DFT-r2SCAN predicts that a Zn atom (bonded to 5 O; 3.31 Å from the defect) at an O vacancy holding one H (charge -1; as H on metal; the missing O was bonded to 1 In, 1 Ga and 1 Zn; nearest metals Zn at 1.5 Å, In at 2.1 Å, Ga at 2.5 Å, Zn at 3.3 Å and Zn at 3.4 Å) in amorphous In-Ga-Zn oxide (In:Ga:Zn = 5:1:3) (remark: not checked against measurements; a learned potential made the glass; it may ionize in a larger cell; metals trap two of the electrons, and in HSE06 such forms are almost never as stable as charge +1; without the cell's charged background, about 0.2 eV higher per unit of positive charge; with the core hole its sign may differ) has an initial-state ΔBE(Zn 1s) vs. the Zn mean in the defect-free film of -0.20 eV and an initial-state Zn 1s core-level binding energy shift relative to the same atom in the defect-free structure of -0.16 eV.